Calculated properties

compound, system, theory, remark, result
"methylated amorphous SiO2 (a model of SiOCH), with 2.8 Si-CH3 and 1.4 OH per nm²", "reaction O-[C3H9Si]* + TaCl5 → O-TaCl4* + [C3H9Si]Cl at a full inhibitor layer of (dimethylamino)trimethylsilane (bound by SiMe3(NMe2) + H* → SiC3H9* + C2H7N; 0.7 per nm²), 1.45 nm² cell, gas at 10 Pa", transition-state theory on HSE06-D3(BJ)//r2SCAN+rVV10, not checked against measurements; one patch of a glass that a learned potential made; the slab may have a lower form; with estimated vibrations, "log10 of net reaction events per site per second at 250 °C, disregarding competing reactions -12.2; log10 of net reaction events per site per second at 400 °C, disregarding competing reactions -9.6; log10 of net reaction events per site per second at 550 °C, disregarding competing reactions -8.0"
clean Ru(0001), "reaction Hf(NEtMe)4 → C12H31HfN4* + H* (by C-H scission; Hf(NEtMe)4 = tetrakis(ethylmethylamido)hafnium) at a full inhibitor layer of bis(dimethylamino)dimethylsilane (bound by SiMe2(NMe2)2 → SiC6H17N2* + ½ H2; 1.9 per nm²), less one molecule per cell,, 1.57 nm² cell, gas at 10 Pa", transition-state theory on rev-vdW-DF2//r2SCAN+rVV10, not checked against measurements; assumes that the H is carried off; with estimated vibrations, "log10 of net reaction events per site per second at 150 °C, disregarding competing reactions -1.3; log10 of net reaction events per site per second at 250 °C, disregarding competing reactions -2.4; log10 of net reaction events per site per second at 350 °C, disregarding competing reactions -3.1"
amorphous Ta2O5 with 4.7 OH per nm², "reaction O-H* + Ru(dmpd)2 → O-Ru(dmpd)* + Hdmpd (Ru(dmpd)2 = bis(2,4-dimethylpentadienyl)ruthenium), 1.27 nm² cell, gas at 10 Pa", transition-state theory on HSE06-D3(BJ)//r2SCAN+rVV10, r2SCAN+rVV10 missed its lab check on sticking probabilities; a higher saddle may lie on the way; an upper limit; one patch of a glass that a learned potential made; the slab has a lower form, "log10 of net reaction events per site per second at 150 °C, disregarding competing reactions 2.6; log10 of net reaction events per site per second at 250 °C, disregarding competing reactions 4.1; log10 of net reaction events per site per second at 350 °C, disregarding competing reactions 4.1; log10 of net reaction events per site per second at 450 °C, disregarding competing reactions 4.0"
pristine Si(100) with tilted dimers in a p(2×2) arrangement, "reaction GeCl4 → GeCl3* + Cl*, 1.18 nm² cell, gas at 10 Pa", transition-state theory on HSE06-D3(BJ)//r2SCAN+rVV10, "r2SCAN+rVV10 missed its lab check on sticking probabilities; a lower path may exist; a lower, reacted state exists", "log10 of net reaction events per site per second at 150 °C, disregarding competing reactions 4.2; log10 of net reaction events per site per second at 250 °C, disregarding competing reactions 4.1; log10 of net reaction events per site per second at 350 °C, disregarding competing reactions 3.8; log10 of net reaction events per site per second at 450 °C, disregarding competing reactions 3.5"
"hydroxylated monoclinic ZrO2(-111), with 4.5 bridging OH per nm²", "reaction [C6H6N]* + MoCl5 → Cl* + [C6H6N]MoCl4 at a full inhibitor layer of aniline (bound by aniline + OH* → C6H6N* + H2O; 2.3 per nm²), less one molecule per cell,, 1.33 nm² cell, gas at 10 Pa", transition-state theory on HSE06-D3(BJ)//r2SCAN+rVV10, not checked against measurements; in the adsorbed product the ligand only bridges to the surface; no saddle was found; other bonds change too; the products lie above the transition state; with estimated vibrations, "log10 of net reaction events per site per second at 250 °C, disregarding competing reactions -6.8; log10 of net reaction events per site per second at 400 °C, disregarding competing reactions -1.1; log10 of net reaction events per site per second at 550 °C, disregarding competing reactions 2.5"
amorphous HfO₂ with 6.7 OH/nm², "reaction O-H* + PH3 → O-PH2* + H2, 1.19 nm² cell, gas at 10 Pa", transition-state theory on r2SCAN+rVV10, this method missed its lab check on sticking probabilities; a lower path may exist; one patch of a glass that a learned potential made; with estimated vibrations, "log10 of net reaction events per site per second at 150 °C, disregarding competing reactions -21.4; log10 of net reaction events per site per second at 250 °C, disregarding competing reactions -17.1; log10 of net reaction events per site per second at 350 °C, disregarding competing reactions -14.2; log10 of net reaction events per site per second at 450 °C, disregarding competing reactions -12.0"
amorphous TiO₂ with 4.1 OH/nm², "reaction [C4H9S]* + MoO2Cl2 → Cl* + [C4H9S]MoO2Cl at a full inhibitor layer of butanethiol (bound by BuSH + OH* → C4H9S* + H2O; 2.7 per nm²), less one molecule per cell,, 1.46 nm² cell, gas at 10 Pa", transition-state theory on optB88-vdW//r2SCAN+rVV10, "not checked against measurements; no saddle was found; one patch of a glass that a learned potential made; the adsorbed product is only the whole precursor, with a bridging ligand; the products lie above the transition state; with estimated vibrations", "log10 of net reaction events per site per second at 250 °C, disregarding competing reactions 4.1; log10 of net reaction events per site per second at 400 °C, disregarding competing reactions 4.1; log10 of net reaction events per site per second at 550 °C, disregarding competing reactions 4.1"
clean Cu(111), "reaction [C5H7O2]* + Ru(dmbd)(CO)3 → [C5H7O2]Ru(dmbd)(CO)2* + CO (Ru(dmbd)(CO)3 = tricarbonyl(2,3-dimethylbutadiene)ruthenium) at a full inhibitor layer of acetylacetone (enol) (bound by Hacac → C5H7O2* + ½ H2; 2.7 per nm²), 1.48 nm² cell, gas at 10 Pa", transition-state theory on optB88-vdW//r2SCAN+rVV10, not checked against measurements; with estimated vibrations, "log10 of net reaction events per site per second at 150 °C, disregarding competing reactions -19.4; log10 of net reaction events per site per second at 250 °C, disregarding competing reactions -16.4; log10 of net reaction events per site per second at 350 °C, disregarding competing reactions -14.3"